{"compound": "CaB2S4", "space_group": "Cccm", "system": "Sc(Ca) center, 1 of 6 replaced", "method": "PBE0", "calculated widest gap near the Fermi level [eV]": 1.985, "calculated gap between filled and empty levels [eV]": 1.878, "net spin moment of the cell [μB]": 1, "largest spin moment on one atom [μB]": 0.658}
{"compound": "BaLaNO(11-20)", "space_group": "R3m", "system": "5.7 Å thick film", "method": "DFT-PBEsol", "electron affinity [eV]": 1.46}